Calculated properties

orthorhombic ordered Hf0.5Zr0.5O2 (space group Cmmm) (+2% uniaxial strain along [100]) was studied in PET-MAD-S 1.6 (machine-learned potential), where its energy relative to the unstrained cell equals 5.904 meV/atom and its uniaxial stress, positive in tension equals 7.355 GPa.

Within GGA-PBEsol, hexagonal lanthanum chloride (-0.8% biaxial strain in the (0001) plane) is found to have an energy relative to the unstrained cell of 0.618 meV/atom and a mean in-plane stress, positive in tension of -0.374 GPa.

Within GGA-PBEsol, trigonal ordered In0.5Ga0.5As (space group P3m1) (+1.5% biaxial strain in the (11-20) plane) is found to have an energy relative to the unstrained cell of 4.073 meV/atom and a mean in-plane stress, positive in tension of 1.778 GPa.

Within PET-OMat-S (machine-learned potential), Ni4GeSi3 (space group Pm) (+2.4% biaxial strain in the (001) plane, other dimensions held) is found to have an energy relative to the unstrained cell of 15.34 meV/atom and a mean in-plane stress, positive in tension of 7.698 GPa.

Within GGA-PBE, monoclinic ordered Hf0.25Zr0.5Ti0.25O2 (space group Pm) (-0.5% biaxial strain in the (010) plane) is found to have an energy relative to the unstrained cell of 0.686 meV/atom and a mean in-plane stress, positive in tension of -1.644 GPa.

Within GGA-PBE, Pb2TiSnO6 (space group Pmm2) (+1% biaxial strain in the (001) plane, other dimensions held) is found to have an energy relative to the unstrained cell of 2.154 meV/atom and a mean in-plane stress, positive in tension of 2.828 GPa.

Nb2W2Se7Te (space group Cm) (-1.5% biaxial strain in the (100) plane) was studied in PBE+D3(BJ), where its energy relative to the unstrained cell equals 6.457 meV/atom and its mean in-plane stress, positive in tension equals -3.097 GPa.

Within EAM (force field), tetragonal AuCoFe2 (space group P4/mmm) (-3% biaxial strain in the (110) plane) is found to have an energy relative to the unstrained cell of 25.51 meV/atom and a mean in-plane stress, positive in tension of -11.85 GPa.

rhombohedral ordered Sc0.5Al0.5N (space group R-3m) (+0.5% biaxial strain in the (10-10) plane) was studied in MACE-MPA-0 (machine-learned potential), where its energy relative to the unstrained cell equals 0.752 meV/atom and its mean in-plane stress, positive in tension equals 2.389 GPa.

monoclinic W3S5Se (space group Cm) (+3% biaxial strain in the (001) plane) was studied in r2SCAN+D3(BJ)-ATM, where its energy relative to the unstrained cell equals 28.93 meV/atom and its mean in-plane stress, positive in tension equals 7.936 GPa.

Within GGA-PBE, orthorhombic CoRhFe2 (space group Cmcm) (+3% biaxial strain in the (001) plane) (remark: doubtful) is found to have an energy relative to the unstrained cell of 20.97 meV/atom.

monoclinic ordered Sn1.5Ge0.5SiN4 (space group Pm) (-2% uniaxial strain along [001]) was studied in GGA-PBE, where its energy relative to the unstrained cell equals 2.414 meV/atom and its uniaxial stress, positive in tension equals -2.648 GPa.

tetragonal ordered Mg0.5Hg0.5I2 (space group P-4m2) (-1.5% biaxial strain in the (001) plane) was studied in PBE+D3(BJ), where its energy relative to the unstrained cell equals 1.270 meV/atom and its mean in-plane stress, positive in tension equals -0.342 GPa.

Ga3V3N8 (space group P-6) (+2% biaxial strain in the (0001) plane, other dimensions held) was studied in PET-OMAD-S (machine-learned potential), where its energy relative to the unstrained cell equals 10.60 meV/atom and its mean in-plane stress, positive in tension equals 6.400 GPa.

Within PET-OMat-S+D3(BJ) (machine-learned potential), a freestanding sheet of SnCaO2 (-1.6% biaxial strain in its plane) is found to have an energy relative to the unstrained cell of 3.346 meV/atom and a mean in-plane stress, positive in tension of -0.891 N/m.

Within MACE-MPA-0+D3(BJ) (machine-learned potential), K4PtNiH4 (space group P4/mmm) (-2% uniaxial strain along [110]) is found to have an energy relative to the unstrained cell of 0.859 meV/atom and a uniaxial stress, positive in tension of -0.699 GPa.

monoclinic ZrCu2CaS4 (space group Pc) (+3.6% biaxial strain in the (100) plane) was studied in GGA-PBEsol, where its energy relative to the unstrained cell equals 19.25 meV/atom and its mean in-plane stress, positive in tension equals 4.597 GPa.

paramelaconite (Cu4O3) (-3% biaxial strain in the (001) plane) was studied in PET-OMat-S (machine-learned potential), where its energy relative to the unstrained cell equals 7.293 meV/atom and its mean in-plane stress, positive in tension equals -3.196 GPa.

orthorhombic ordered Ta0.5Nb0.5P (space group Imm2) (+1% biaxial strain in the (001) plane) was studied in rev-vdW-DF2, where its energy relative to the unstrained cell equals 3.878 meV/atom and its mean in-plane stress, positive in tension equals 3.793 GPa.

MgCdZn2O4 (space group Pm) (+3.6% uniaxial strain along [010]) was studied in PET-OMAD-S (machine-learned potential), where its energy relative to the unstrained cell equals 4.552 meV/atom and its uniaxial stress, positive in tension equals 3.175 GPa.

monoclinic Co3Pd3FeMn (space group P2/m) (+4.5% biaxial strain in the (010) plane) was studied in PET-OMat-S (machine-learned potential), where its energy relative to the unstrained cell equals 14.12 meV/atom and its mean in-plane stress, positive in tension equals 3.436 GPa.

Cu5NiSn2 (space group Amm2) (-3% biaxial strain in the (010) plane, other dimensions held) was studied in DFT-LDA (remark: doubtful), where its energy relative to the unstrained cell equals 29.72 meV/atom.

tetragonal ordered Na0.5Li0.5CuSe (space group P4mm) (+3% uniaxial strain along [001]) was studied in GGA-PBEsol, where its energy relative to the unstrained cell equals 0.958 meV/atom and its uniaxial stress, positive in tension equals 0.652 GPa.

Within DFT-LDA, monoclinic GaCuBr4 (space group C2/m) (+1% uniaxial strain along [010], other dimensions held) is found to have an energy relative to the unstrained cell of 0.538 meV/atom and a uniaxial stress, positive in tension of 0.745 GPa.